First-principles data

1. tetragonal BTO (space group P4mm, No. 99), Nb_Ti defect: HSE06 (remark: the perfect host is probably unstable at 0 K) shortest Nb–O bond length, q = +1 1.87 Å, off-center displacement of Nb (charge state +1) 0.07 Å
2. cubic cerium dioxide, Nb_Ce defect: HSE06 (remark: this charge state isn't settled) shortest Nb–O bond length, q = +2 1.91 Å, off-center displacement of Nb (charge state +2) 0.11 Å, shortest Nb–O bond length, q = +1 1.90 Å, off-center displacement of Nb (charge state +1) 0.02 Å, shortest Nb–O bond length, q = 0 1.89 Å, off-center displacement of Nb (charge state 0) 0.05 Å
3. bixbyite yttria, Nb_Y defect, Wyckoff 8a site, 6-fold coordinated by O, mean neighbour distance 2.28 Å: DD-RSH-CAM (remark: this charge state isn't settled) shortest Nb–O bond length, q = -1 2.34 Å, off-center displacement of Nb (charge state -1) 0.00 Å, shortest Nb–O bond length, q = -2 2.24 Å, off-center displacement of Nb (charge state -2) 0.09 Å
4. α-gallium(III) oxide, Nb_Ga defect: DD-RSH-CAM shortest Nb–O bond length, q = +2 1.88 Å, off-center displacement of Nb (charge state +2) 0.00 Å, shortest Nb–O bond length, q = +1 1.90 Å, off-center displacement of Nb (charge state +1) 0.06 Å, shortest Nb–O bond length, q = 0 2.08 Å, off-center displacement of Nb (charge state 0) 0.00 Å